Q: What does r2SCAN meta-GGA give for MgSnCl6 (space group R-3)?
A: The volume per atom is 23.8 Å^3/atom.

Task: estimate the HSE06 hybrid DFT result for W10CuAg (space group Immm).
Answer: calculated bandgap 0.00 eV

Task: estimate the r²SCANh result for magnesium hafnate (MgHfO3) (space group R3c) (at the lattice parameters of MgTiO3).
Answer: calculated lowest direct bandgap 7.069 eV

Q: What does r2SCAN meta-GGA give for Pd7Ni (space group Fm-3m)?
A: The calculated bandgap is 0.00 eV.

Task: estimate the r2SCAN meta-GGA result for NaSbS (space group P2_1/m).
Answer: volume per atom 28.8 Å^3/atom

Task: estimate the PET-MAD-S 1.6 (machine-learned potential) result for K2GeBr4 (space group C2/m) (ε_biax = +1% in the (001) plane).
Answer: volume per atom 32.2 Å^3/atom

Q: What does r2SCAN meta-GGA give for RbNaMgO2 (space group C2/c) (ε_biax = -1.5% in the (001) plane)?
A: The lowest zone-centre optic mode frequency (negative when imaginary) is 62.55 cm⁻¹, the mean high-frequency relative permittivity is 2.844 and the directionally averaged long-wavelength refractive index is 1.686.

Task: estimate the TM result for KLiZnO2 (space group P3m1).
Answer: calculated bandgap 1.77 eV

Q: What does PET-OMAD-S (machine-learned potential) give for AgBGeO4 (space group I-4)?
A: The C44 is 49.19 GPa, the VRH Poisson's ratio is 0.322, the polycrystalline longitudinal elastic wave velocity vl is 5.489 km/s, the polycrystalline shear wave velocity is 2.816 km/s and the Debye temperature ΘD from the average sound velocity is 415.8 K.

Task: estimate the HSE06 hybrid DFT result for CsRbLiRhBr6 (space group P3m1) (+3% (11-20) biaxial strain, out-of-plane dimension fixed).
Answer: calculated bandgap 2.90 eV

Q: What does r²SCAN+rVV10 give for ZrWSe2Te2 (space group P2/m)?
A: The ΔEf is -0.65 eV per atom.

Q: What does PET-OMat-S (machine-learned potential) give for MgHgSe2 (space group P-4m2)?
A: The volume per atom is 28.8 Å^3/atom.